NiCl2(10-14), reaction Ni* + 2 Cl* + 2 pyridine(g) → Ni vacancy + NiCl2(py)2(g) (py = pyridine) at a top Ni atom (originally bonded to 5 Cl), 1.44 nm² cell
functional: r²SCAN+rVV10
remark: not checked against measurements; a structure isn't fully relaxed; another spin state is close in energy
overall reaction energy per atom removed: 0.70 eV